Simulation summary

According to revPBE0, RbKBr₂ [Fm3̄m, no. 225] (on the lattice of RbKCl2) has a lowest zone-center optical phonon frequency (negative if imaginary) of 94.45 1/cm.

At the PBEsol level, CdGaAlSTe₃ [P1, no. 1] shows a static k value of 11.4.

At the PBEsol level, Nb3Au [Pm-3n] (-0.5% biaxial strain in the (110) plane) shows a lowest zone-center optical phonon frequency (negative if imaginary) of 83.03 1/cm.

According to r²SCAN, Ba₂AgAs [Fm3̄m, no. 225] has an effective mass of electrons of 0.15 mₑ.